First-principles data

Zr2Ti3Ir (R-3m, rhombohedral) by MACE-MPA-0 (machine-learned potential) => single-crystal elastic constant C44 49.74 GPa, ν (Hill average) 0.327, speed of sound (longitudinal, polycrystalline) 5.090 km s⁻¹, transverse elastic wave velocity in the polycrystal 2.579 km s⁻¹, Debye temperature (elastic) 325.9 K
ZrRuAl2 (F-43m, cubic) by r2SCAN => single-crystal elastic constant C44 97.12 GPa, ν (Hill average) 0.365